Simulation summary

Calculations on Sb4SeS3I4 in Pm with RPBE yield a mean electron effective mass of 0.42 electron masses.
With RPBE, we obtain for As substituting for S (site 1 of 2) in Zn3S2Se in P21 (1 in 8) (remark: doubtful) a net spin moment of the cell of 0.298 μB and a largest spin moment on one atom of 0.067 μB.
With DFT-PBE, we obtain for Zr2Pt2GeSi in R3m a mean electron effective mass of 1.16 electron masses.
With DFT-PBE, we obtain for the (010) SrGa2Al2 surface in C2/m (4.4 Å thick film) (remark: doubtful) a density of states within about 0.2 eV of the Fermi level of 0.650 states/eV per atom.
Calculations on the (100) Si5C surface in I-4m2 (7.1 Å film with H-terminated surfaces) with PET-MAD-S 1.6 (machine-learned potential) yield a surface energy relative to the bulk and H2 molecules of -0.238 J/m².
With DFT (r2SCAN), we obtain for the (001) Ag4WO4 surface in I4/mmm (9.7 Å thick film) a surface energy of 0.32 J/m².
With DFT-PBE, we obtain for RbAlHf2SO5 in Pmmm a volume of 16.5 Å³ per atom.
Calculations on the (100) surface of Ti5MoN6 in C2/m (13.4 Å film) with DFT-PBEsol yield a surface energy of 2.82 J/m².